## Si3Se2S4 (Ibam)
r2SCAN+rVV10 results
formation enthalpy: -0.65 eV per atom

## Pa3Si (Pm-3m)
DFT-PBEsol results
formation enthalpy: -0.34 eV per atom

## CaPd2Ga2 (I4/mmm)
DFT-PBEsol results
formation enthalpy: -0.73 eV per atom

## KHf4N5 (R-3m)
DFT-PBEsol results
formation enthalpy: -1.63 eV per atom